Calculated properties

CsRbClI (space group P4mm), -3.6% biaxial strain in the (001) plane by LDA → effective mass of electrons 0.37 mₑ
B20 manganese monogermanide by PET-OMat-S (machine-learned potential) → cell volume per atom 14 Å³ per atom